{"compound": "triclinic O₄₈PoTe₁₂W₃", "space_group": "No. 2", "system": "temperature: 300, carriers: electrons, doping: 19", "method": "r²SCAN", "ratio of the maximum n-type power factor along the best axis to the worst-axis power factor at the same carrier concentration (AMSET, 300 K)": 1.2, "zT_max (n-type, 300 K, assumed κ_lat)": 0.06, "deformation potential Ξ of the conduction band [eV]": 5.6, "ε∞ (AMSET input)": 5.1, "static dielectric constant used in AMSET": 20.1}
{"compound": "tetragonal HfO₄₀V₁₅", "space_group": "No. 79", "method": "r²SCAN+U", "volume per atom [Å³ per atom]": 12.6}